Calculated properties

bare Ru(0001), reaction [C5H14NSi]* + Ru(EtCp)2 → EtCp* + [C5H14NSi]Ru(EtCp)* (Ru(EtCp)2 = bis(ethylcyclopentadienyl)ruthenium) at a full inhibitor layer of (dimethylamino)trimethylsilane (bound by SiMe3(NMe2) → SiC5H14N* + ½ H2; 1.9 per nm²), 1.57 nm² cell, gas at 10 Pa by transition-state theory on rev-vdW-DF2//r2SCAN+rVV10 (remark: not checked against measurements; from a constrained structure, not a true saddle; with estimated vibrations) -> base-10 logarithm of the unimolecular rate constant from the adsorbed state in s⁻¹ at 250 °C -33.4
pristine (100) surface of TiN, reaction [C2H6N]* + Mo(cht)(CO)3 → [C2H6N]Mo(cht)(CO)2* + CO (Mo(cht)(CO)3 = tricarbonyl(cycloheptatriene)molybdenum) at a full inhibitor layer of bis(dimethylamino)dimethylsilane (bound by SiMe2(NMe2)2 → SiC4H12N* + C2H6N*; 1.1 per nm²), less one molecule per cell,, 1.78 nm² slab cell, gas phase at 10 Pa by transition-state theory on r2SCAN+rVV10 (remark: not checked against measurements; a spectator ligand has slipped on or left its metal; an unconfirmed saddle; other bonds change too; with estimated vibrations) -> lg(r_net / s⁻¹) per site, competing pathways excluded, T = 150 °C -22.5, lg(r_net / s⁻¹) per site, competing pathways excluded, T = 250 °C -15.7, lg(r_net / s⁻¹) per site, competing pathways excluded, T = 350 °C -11.1
clean tungsten (110) surface, reaction Mo(cht)(CO)3 → Mo(cht)(CO)2* + CO* (Mo(cht)(CO)3 = tricarbonyl(cycloheptatriene)molybdenum) at a full inhibitor layer of pyridine (bound by pyridine → C5H4N* + ½ H2; 4.7 per nm²), surface cell area 1.48 nm² by rev-vdW-DF2//r2SCAN+rVV10 (remark: not checked against measurements; the inhibitors move aside, over an unknown barrier) -> ΔE_rxn (separated reactants → adsorbed products) 0.03 eV
non-crystalline SiO2 with 4.1 surface OH groups per square nanometer, reaction O-[C5H10F3Si]* + Ru(EtCp)2 → O-Ru(EtCp)* + [C5H10F3Si]EtCp (Ru(EtCp)2 = bis(ethylcyclopentadienyl)ruthenium) at a full inhibitor layer of (dimethylamino)dimethyl(3,3,3-trifluoropropyl)silane (bound by SiMe2(C2H4CF3)(NMe2) + H* → SiC5H10F3* + C2H7N; 2.1 per nm²), surface cell area 1.45 nm² by optB88-vdW//r2SCAN+rVV10 (remark: not checked against measurements; one patch of a glass that a learned potential made; the slab has a lower form) -> ΔE_rxn (separated reactants → adsorbed products) 2.02 eV, reaction energy to the fully separated products, referenced to the separated reactants 3.67 eV
pristine amorphous HfO2, reaction Ru(dmbd)(CO)3 → Ru(dmbd)(CO)2* + CO (Ru(dmbd)(CO)3 = tricarbonyl(2,3-dimethylbutadiene)ruthenium), 1.19 nm² slab cell, gas phase at 10 Pa by transition-state theory on optB88-vdW//r2SCAN+rVV10 (remark: r2SCAN+rVV10 missed its lab check on sticking probabilities; a lower path may exist; one patch of a glass that a learned potential made) -> lg(r_net / s⁻¹) per site, competing pathways excluded, T = 150 °C -3.2, lg(r_net / s⁻¹) per site, competing pathways excluded, T = 250 °C -3.0, lg(r_net / s⁻¹) per site, competing pathways excluded, T = 350 °C -2.9, lg(r_net / s⁻¹) per site, competing pathways excluded, T = 450 °C -2.9
bare Cu(111), reaction Ru(EtCp)2 → C14H17Ru* + H* (by C-H scission; Ru(EtCp)2 = bis(ethylcyclopentadienyl)ruthenium) at a full inhibitor layer of butylsilane (bound by SiH3(nBu) → SiC4H11* + ½ H2; 6.1 per nm²), less one molecule per cell,, 1.48 nm² cell, gas at 10 Pa by transition-state theory on rev-vdW-DF2//r2SCAN+rVV10 (remark: not checked against measurements; a product has no bond to the surface, and might desorb; an unconfirmed saddle; with estimated vibrations) -> log10 of the rate constant of the reverse reaction in s⁻¹ at 250 °C 4.6